Simulation summary

crystal & symmetry & system & method & remark & result \\
\hline
chalcopyrite magnesium germanium phosphide & - & Be at the Ge position, 1 in 8 & r2SCAN & doubtful: two programs disagree under PBEsol & lattice constant c 10.57 Å \\
zircon-type LuVO4 & I41/amd & - & r2SCAN & - & onset of strong absorption (10 per μm) 3.995 eV; reflectance at 589 nm 15.17 %; refractive index at 589 nm 2.276; extinction coefficient at 589 nm 0.000; refractive index at 193 nm 2.278; extinction coefficient at 193 nm 1.088 \\
monoclinic Ga$_{5}$AlN$_{3}$Sb$_{3}$(010) & Cm, No. 8 & 11.1 Å film & r2SCAN & - & ionization energy 4.96 eV \\
Ti$_{2}$Co & - & (001)-oriented film, about 10 Å thick ({100} on the underlying cubic axes) & HSE12s & - & density of states within about 0.2 eV of the Fermi level 0.315 states/eV per atom; spin polarisation near the Fermi level 44.79 %; largest spin moment on one atom 1.767 μB \\
orthorhombic TiCo(100) & Pnma, No. 62 & 7.8 Å film & HISS & - & density of states within about 0.2 eV of the Fermi level 0.467 states/eV per atom \\
PdNi2Au3Sn6 & P-3m1 & (10-10) surface, 7.1 Å film & r2SCAN & - & calculated band gap 0.00 eV \\
ScIrAu2 & P4/mmm & - & LDA & - & density of states within about 0.4 eV of the Fermi level 0.189 states/eV per atom \\
tetragonal IrPt$_{6}$Pd & P4/mmm, No. 123 & neutral vacancy on the Pd sublattice, 32-atom cell, from the pure elements & PBEsol & - & formation energy 1.14 eV \\
LiAuH2 & R-3m & (11-20) surface, 4.7 Å film & PBEsol & - & ionization energy 4.90 eV \\
monoclinic BaCuCoF$_{6}$(100) & C2, No. 5 & 5.6 Å film & PBEsol & - & electron affinity 5.34 eV \\
Co3Ag2Cu3 & Cm & neutral Co-on-Ag antisite (site 2 of 2), 24-atom cell, from the pure elements & r2SCAN & doubtful: it includes the strain energy of another functional's geometry & formation energy -0.56 eV \\
tetragonal TiRh$_{4}$Zn$_{2}$Al & P4/mmm, No. 123 & Hf at the Ti position, 1 in 4 & optB88-vdW & - & density of states within about 0.4 eV of the Fermi level 0.261 states/eV per atom \\
Mg3Y3IrAgCu & P3 & neutral Cu-on-Mg antisite, 27-atom cell & r2SCAN & - & mean outward shift of the defect site's first shell of neighbours -0.061 Å; largest shift of a host atom 0.135 Å \\
Au2Zn3 & P-3m1 & (0001) surface, 10.6 Å film & PBEsol & - & calculated band gap 0.00 eV \\
In2GaAl5N8 & Cm & neutral N vacancy (site 3 of 8), 32-atom cell & HSE06 & doubtful & calculated widest gap near the Fermi level 2.823 eV; net spin moment of the cell 0.500 μB; largest spin moment on one atom 0.052 μB \\
monoclinic Sb$_{5}$Se$_{5}$S$_{2}$(100) & C2/m, No. 12 & 13.1 Å film & PBEsol & - & density of states within about 0.2 eV of the Fermi level 0.215 states/eV per atom \\
trigonal CsHgInCl$_{6}$(11$\bar{2}$0) & P312, No. 149 & 6.8 Å film & HSE06 & - & calculated smallest direct gap 4.730 eV \\
tetragonal Sr$_{2}$OPo & P4/nmm, No. 129 & neutral vacancy on the Sr sublattice (10-fold site), 32-atom cell, from the pure elements & optB88-vdW & doubtful: it includes the strain energy of another functional's geometry & formation energy 6.10 eV \\
monoclinic Ga$_{4}$AlP$_{3}$Sb$_{2}$ & Cm, No. 8 & Ge at the Ga position (site 2 of 4), 1 in 12 & r2SCAN+rVV10 & - & substitution energy 1.55 eV \\
tetragonal ScGeTaO$_{6}$(100) & P4$_{2}$nm, No. 102 & 4.6 Å film & r2SCAN+D3(BJ) & - & calculated band gap 4.23 eV \\
orthorhombic La$_{3}$Ni$_{2}$Si$_{3}$(001) & Cmcm, No. 63 & 7.6 Å film & HSE06 & - & density of states within about 0.2 eV of the Fermi level 1.002 states/eV per atom \\
cubic manganese hexafluorotitanate(001) & Fm$\bar{3}$m, No. 225 & 4.0 Å film & r2SCAN & - & largest spin moment on one atom 4.324 μB \\
YGaGe & P3m1 & (11-20) surface, 6.2 Å film & r2SCAN+D3(BJ)-ATM & doubtful: the cell's symmetry or starting geometry may have kept it from a lower structure & work function 4.18 eV \\
rhombohedral WMo & R3, No. 146 & neutral antisite W on the Mo sublattice (14-fold site), 32-atom cell & HSE06 & - & density of states within about 0.4 eV of the Fermi level 0.343 states/eV per atom \\
NaNiO2 & Pmmn & (100) surface, 5.6 Å film & r2SCAN+rVV10 & - & surface energy 2.15 J/m2 \\
ZrNbCo4 & F-43m & - & PBEsol & - & formation energy -0.26 eV/atom \\
monoclinic TaPt$_{3}$Ni(110) & C2/c, No. 15 & 8.5 Å film & PBEsol & - & surface energy 2.55 J/m2 \\
tetragonal Li$_{2}$MgTiO$_{4}$(100) & I$\bar{4}$m2, No. 119 & 6.0 Å film & MACE-MPA-0 (machine-learned potential) & - & surface energy 0.72 J/m2 \\
Co2N & - & (100) film, about 8 Å thick & r2SCAN & - & work function 4.52 eV \\
orthorhombic Mg$_{2}$La$_{3}$Au$_{3}$Sn(010) & Amm2, No. 38 & 19.6 Å film & BEEF-vdW & doubtful: it includes the strain energy of another functional's geometry & surface energy 1.05 J/m2 \\
arsenopyrite-type FeAsTe(100) & - & 11.2 Å film & r2SCAN & - & mean distance to the nearest neighbour 2.375 Å; distance between the film's outermost nuclei 9.682 Å; shortest distance between two atoms 2.243 Å \\
germanium-III(100) & - & 8.9 Å film, hydrogen-capped & rMS-RPBEl & doubtful: it includes the strain energy of another functional's geometry & surface energy relative to the bulk and H2 molecules 0.405 J/m² \\